Sb-site Zn in rhombohedral Sb2Te3 in R-3m (in the growth that favours it most, with chemical potentials relative to the elements of -1.07 eV for Zn and -0.33 eV for Sb) was studied in r2SCAN+rVV10 with HSE06 band edges + a hydrogenic model with r2SCAN's band mass (remark: an unsure finite-size correction; not checked against measurements), where its E_form at the VBM (q = 0) equals 0.50 eV.

A H interstitial in diamond-cubic Ge in Fd-3m (charge -1, no free-carrier scattering, 1e20 defects/cm³) was studied in PBEsol (partly with r2SCAN force constants) + T-matrix and Boltzmann transport (remark: the same calculation in r2SCAN missed its lab check on dopants that give free carriers; from a small supercell, whose images affect the defect strongly; the host's gap nearly or wholly closes in this functional; sensitive to a small gap between the defect's levels), where its decrease in the lattice contribution to the thermal conductivity at 300 K equals 25 % and its 1/κ_defective − 1/κ_pristine at 300 K equals 6.8 m K/kW.

Within DFT-r2SCAN, the coincidence interface of tetragonal MoSi2(110) with Ti(0001) (matched at 4:9 surface cells, rotated by 0.1°, Ti strained by 2.8% and 2.5%) (remark: this method missed its lab check; an idealized interface) is found to have a work of adhesion, W_ad of 3.98 J m-2.

Within RPBE//rev-vdW-DF2, the reaction cyclo[C(CH2CH3)CH2CH2CHCHCH]* → cyclo[C(CH2CH3)CH2CHCHCHCH]* + H* on Mo(110) is found to have a reaction barrier measured from the adsorbed reactant of 0.20 eV and a transition-state energy relative to the gas-phase reactant of -0.44 eV.

Within DFT-HSE06, Si-site Cd in low quartz (SiO2) (net spin 1 μB at charge -1 and 0 μB at charge -2) is found to have a (2-/1-) charge transition level above the VBM of 3.13 eV and a (2-/1-) charge transition level below the CBM of 4.69 eV.

CoCp2 adsorbed on Si(100)-(2×1), with one H on each dimer atom (coverage 0.85 per nm², intact) was studied in rev-vdW-DF2//r2SCAN+rVV10 (remark: not checked against measurements; the gap nearly closes, so it's sensitive to the cell and method), where its adsorption energy, defined as E(adsorbate/surface) − E(surface) − E(free adsorbate) equals -0.55 eV.

Within DFT-r2SCAN, the Ti_Al + F_i defect complex in intermetallic CuAl2 in I4/mcm (θ phase structure, 96-site supercell, 3.23 Å apart, sharing no host neighbours, F beside 2 Al) (remark: leaves out electrons at density maxima between the atoms) is found to have a QTAIM atomic charge q(Ti) of 1.12 e and a QTAIM atomic charge q(F) of -1.02 e.

Within RPBE//rev-vdW-DF2, SiBr2 on Si-terminated Mo3Si(110) (remark: the same calculation in rev-vdW-DF2 missed its lab check; some starts fell apart, so it may be short-lived) is found to have an energy of adsorption (negative = exothermic) of -1.73 eV and a ΔE_f (vs. HBr(g), SiH4(g), H2(g)) of -1.87 eV.

Within PBEsol (partly with r2SCAN force constants) + T-matrix and Boltzmann transport, Sn-site vanadium in rutile SnO2 in P4_2/mnm (charge +1, no free-carrier scattering, averaged over directions) (remark: the same calculation in r2SCAN missed its lab check on dopants that give free carriers; the defect's scattering is probably a little low; the change in the bonds probably reaches beyond the atoms calculated) is found to have a lattice thermal conductivity at 300 K for a defect concentration of 1 × 10¹⁷ cm⁻³ of 38.4 W/(m·K), a phononic thermal conductivity at 300 K with 1 × 10¹⁸ defects per cubic centimeter of 38.2 W/(m·K), a 300 K lattice thermal conductivity at a defect density of 1E19 cm-3 of 36.9 W/(m·K), a lattice heat conductivity for 1 × 10²⁰ defects per cubic centimetre at 300 K of 29.5 W/(m·K) and a κ_ph (T = 300 K, n_def = 1 × 10²¹ cm⁻³) of 14.6 W/(m·K).

O adlayer on the mixed Al/Ni-terminated NiAl(110) surface (0.94 nm² cell) was studied in r2SCAN+rVV10//rev-vdW-DF2 (remark: not checked against measurements; the surface itself rearranges; at best metastable in rev-vdW-DF2; may be far too high, as forms that rebuild the surface were set aside), where its average formation energy per adsorbate at a coverage of 14.9 nm⁻², relative to gas-phase O2 equals -3.41 eV.

Within HSE06+rVV10 on r2SCAN+rVV10 geometries, a single Li adatom on suspended graphene with one C vacancy, biaxially stretched by 6% (remark: the same calculation in r2SCAN+rVV10 missed its lab check) is found to have an E_sheet + E_free atom − E_sheet+atom at the most stable site of 3.42 eV, a relative energy of the permeation transition state (reference: isolated atom) of -2.36 eV, an energy at the global minimum site vs. adatom on the pristine sheet of -1.55 eV and an energy at the through-sheet saddle point with respect to an adatom on the defect-free sheet of -0.49 eV.

Within CCSD(T)//ωB97X-D3(BJ), e + YCl3(AsH3) → Cl + YCl2(AsH3)+ + 2e (dissociative ionization, gas phase) (remark: not checked against measurements) is found to have a 0 K thermochemical limit for the reaction of 11.34 eV.

gaseous SeO(OH) (name: hydroxooxoselenium) was studied in r2SCAN-D4//ωB97X-D3(BJ) (remark: not checked against measurements), where its ionisation energy (vertical) equals 9.16 eV, its IP_ad equals 9.06 eV, its VEA equals 0.87 eV, its EA_ad equals 1.28 eV and its vertical detachment energy of the anion equals 1.41 eV.

Within optB88-vdW on rev-vdW-DF2 geometries, an ordered monolayer of the sulfonic acid C8H18O3S (R-SO3H → RSO3* + H*, R = octyl, H* on a surface anion) on bare (-111)-oriented monoclinic HfO2 surface (4.58 molecules per nm², 2 per cell) (remark: not checked against measurements) is found to have a SAM formation energy per molecule vs the unfunctionalized surface and gas-phase precursor (negative if exothermic) of -3.26 eV.

Within HSE06 on r2SCAN geometries, an H atom (of a hydroxyl; nearest O at 1.046 and 1.43 Å; its O has Ga at 1.86 Å (which has 4 O), Ga at 1.87 Å (4 O)) at interstitial H (charge -1; as a hydroxyl; nearest metals Ga at 2.4 Å, Ga at 2.4 Å, In at 2.6 Å, In at 2.6 Å and Ga at 3.0 Å) in amorphous InGaZnO_x (In/Ga/Zn molar ratio 1/3/2) (remark: such values missed their lab check, which had only other elements; a learned potential made the glass; it may ionize in a larger cell; metals trap two of the electrons, and in HSE06 such forms are almost never as stable as charge +1) is found to have a ²H quadrupole coupling constant C_Q of 0.105 MHz and an asymmetry parameter η of the electric field gradient tensor of 0.11.

A Zn atom (neighbours O at 1.87, 1.94 and 2.02 Å; nearest metal Ga at 2.63 Å; 1.96 Å from the defect) at an O vacancy (charge +1; the missing O was bonded to 2 In, 1 Ga and 1 Zn; nearest metals Ga at 1.8 Å, Zn at 2.0 Å, In at 2.5 Å, In at 3.0 Å and Ga at 3.5 Å) in amorphous InGaZnO_x (In/Ga/Zn molar ratio 5/1/3) was studied in DFT-r2SCAN (remark: not checked against measurements; a learned potential made the glass; the isotropic part lacks core polarization; this form is never the stable one in HSE06), where its Fermi contact term a_iso for ⁶⁷Zn equals 122 MHz, its ⁶⁷Zn hyperfine tensor eigenvalue closest to zero equals 108 MHz, its ⁶⁷Zn hyperfine principal value (intermediate in magnitude) equals 114 MHz and its ⁶⁷Zn HFC tensor principal value of greatest magnitude equals 145 MHz.

Within harmonic transition-state theory on RPBE//rev-vdW-DF2, the formation of Ru(CH3C(O)CHC(CH2)O)(acac)2* + H* from Ru(acac)3* on Ru(0001) (acac: acetylacetonate) is found to have a reactive sticking coefficient at 300 °C (log10) of -20.1.

Within HSE06 ΔSCF, an O atom (bonded to 3 Al at 1.81 to 1.85 Å; 2.6 Å from the defect's centre; 5.0 Å into the amorphous Al2O3 from the interface at the Ga face (0001) of GaN) at an O vacancy (charge +2; 3.6 Å into the amorphous Al2O3 from the interface at the Ga face (0001) of GaN) in a stack of Al2O3 on (0001)-oriented GaN (remark: atoms' shifts narrowly missed their lab check; one small model of the interface; the glass has partly ordered; includes a wider rearrangement of the stack) is found to have an O 1s CLS vs. the same atom with the defect absent of 1.42 eV.

Within rev-vdW-DF2, the reaction Rh(acac)(CO)2* → Rh(CO)2* + acac* on Rh(111) precovered with 3.8 NH per nm² (1.57 nm² cell, acac: acetylacetonate) (remark: this method missed its lab check on clean surfaces' barriers) is found to have a reaction barrier measured from the adsorbed reactant of 1.01 eV, a transition-state energy relative to the gas-phase reactant of -1.82 eV and a difference in gas-referenced transition-state energy between the covered and clean surfaces (covered − clean) of 0.49 eV.

A Ga atom (bonded to 5 O; 3.88 Å from the defect) at an O vacancy (charge +2; the missing O was bonded to 2 Ga and 2 Zn; nearest metals Ga at 2.2 Å, Ga at 2.4 Å, Zn at 2.5 Å, Zn at 2.7 Å and Ga at 3.0 Å) in amorphous Ga-Zn oxide (Ga:Zn = 5:1) was studied in DFT-r2SCAN (remark: not checked against measurements; a learned potential made the glass; includes a lasting rearrangement of the glass; without the cell's charged background, about 0.2 eV higher per unit of positive charge; with the core hole its sign may differ), where its initial-state ΔBE(Ga 1s) vs. the Ga mean in the defect-free film equals 0.16 eV and its initial-state contribution to the Ga 1s binding energy shift, referenced to the same atom with no defect present equals 0.14 eV.

Within TASK on r2SCAN geometries, Ge (Fd-3m) with As on 1.56% of the Ge sites (6.8×10²⁰ cm⁻³) (periodic array of neutral dopants, at the undoped r2SCAN lattice, no spin-orbit coupling, conduction band edge taken at L) (remark: not checked against measurements; the sampled k-points may miss some valleys) is found to have a Fermi energy measured from the bottom of the conduction band of 0.378 eV.

Within DFT-r2SCAN, an O atom (bonded to 2 Ga and 1 Zn; 3.16 Å from the defect) at an O vacancy holding two H (charge 0; as two H on metals; the missing O was bonded to 1 Ga and 2 Zn; nearest metals Zn at 1.5 Å, Zn at 2.7 Å, Zn at 2.8 Å, Zn at 3.5 Å and Ga at 3.5 Å) in InGaZnO4 in the amorphous phase (remark: such values missed their lab check; a learned potential made the glass; the structure isn't a minimum in HSE06; includes a lasting rearrangement of the glass) is found to have a ¹⁷O quadrupolar coupling constant C_Q of 4.74 MHz and an asymmetry parameter η of the electric field gradient tensor of 0.71.

Interstitial Cu in HfZrO4 in P-1 (an ordered alloy, with the pure elements as reservoirs) was studied in r2SCAN with HSE06 band edges (remark: a lower state may be missing; not checked against measurements), where its formation energy ΔE_f with the Fermi level at the center of the bandgap equals 2.28 eV and its most stable charge state with the Fermi level at midgap equals 1 e.

Within DFT-HSE06, an N dangling bond with three Ga back bonds close to the interface of Al2SiO5 on (0001) GaN (1.2 Å into the GaN from interface 2, the N face, (000-1), of GaN against Al2SiO5) (remark: one site in one model; this method missed its lab check) is found to have a one third of the trace of the 14N hyperfine tensor A, atom with the most spin, charge state +1 of 17.4 MHz.

Within rev-vdW-DF2//r2SCAN+rVV10, the reaction Hf(NMe2)4 → Hf(NMe2)3* + NMe2* (dissociative adsorption) on clean anatase TiO2(101) surface (1.16 nm² cell) (remark: not checked against measurements) is found to have an E_ads before reaction (negative = bound) of -2.94 eV, a reaction energy relative to the separated reactants of -2.38 eV and a reaction energy for the lowest-energy site found, from separated reactants to product of -2.87 eV.

Within PBE0-D3(BJ)//ωB97X-D3(BJ), the gas-phase dissociative electron attachment e⁻ + Si(NEt2) → Si + NEt2⁻ (remark: not checked against measurements) is found to have a 0 K thermochemical limit for the reaction of 3.23 eV.

Within DFT-HSE06, intermetallic RhBi3 in Pnma (r2SCAN structure, axes b < a < c) (remark: without dispersion, so weakly bound layers or chains may lie too far apart) is found to have an areal ballistic conductance for transport normal to the (111) plane of 0.385 ×10¹⁵ S/m².

interfacial Ge in the Cu(111)/N-TiN(111) coincidence interface (N-terminated TiN) (one solute atom per 0.66 nm², matched at 4:3 surface cells, rotated by 30°, TiN strained by -2.4% and -2.4%) was studied in DFT-r2SCAN (remark: not checked against measurements; an idealized interface, with no sites tried inside the TiN), where its fracture-surface segregation energy of a solute in Cu, from a bulk substitutional site to the Cu fracture surface, negative if bound equals -0.83 eV.

Within LAK + Boltzmann transport with a constant mean free path, the rhenium carbide Re2C in P6_3/mmc (r2SCAN structure) (remark: the same calculation in r2SCAN missed its lab check; so anisotropic that a polycrystal's value can lie far from the mean) is found to have an ordinary low-field Hall coefficient R_H for B ∥ a at 295 K (negative for electrons) of 0.730 ×10⁻¹⁰ m³/C, an ordinary Hall resistivity per unit field ρ_H/B at 295 K for weak B along c (negative for electron-like conduction) of -2.19 ×10⁻¹⁰ m³/C and a directional mean of the ordinary Hall coefficient for ω_cτ ≪ 1 at 295 K (R_H < 0 for electrons) of -0.244 ×10⁻¹⁰ m³/C.

Within rev-vdW-DF2, the dissociation of adsorbed SiCl3N(CH3)2 into adsorbed N(CH3)2 and SiCl3 on Si-terminated hexagonal MoSi2(10-11) is found to have a TS N···Si distance (bond cleavage) of 1.96 angstrom, a ν_imag of the transition state (magnitude, slab frozen) of 52 cm⁻¹, a net Bader charge on the adsorbate in the activated complex of -0.48 e and a ZPE(TS) − ZPE(reactant state) of 0.00 eV.

A C atom (in C3H9Si; bonded to 3 H and Si; one of 3 alike) of the adsorbed product of the step N-H* + SiMe3(NMe2) → N-SiMe3* + HNMe2 on AlN(10-10) with 1 ML of NH2 on Al and 1 ML of H on N (1 ML = one per top-layer atom of that element) (coverage 1.08 per nm²) was studied in PBEsol ΔSCF on r2SCAN+rVV10 geometries (remark: its lab check passed, but had no case like this; the product may have lower forms), where its C 1s binding energy (referenced to the vacuum level of the adsorbate-free surface, calibrated to one measured line) equals 288.32 eV.

dissociation of adsorbed NO into N* and O* on Ir(111) at an O precoverage of 9.7 nm⁻² (1.03 nm² cell) was studied in optB88-vdW//rev-vdW-DF2 (remark: the same calculation in rev-vdW-DF2 missed its lab check on clean surfaces' barriers; the layer rearranges into a higher form than its reference, and a lower one may exist; the barrier may be too high, as the path starts above the reactants' lowest state; the search may have missed a lower arrangement of the layer), where its reaction barrier measured from the adsorbed reactant equals 2.25 eV and its activation barrier for the back reaction starting from separately adsorbed products equals 1.26 eV.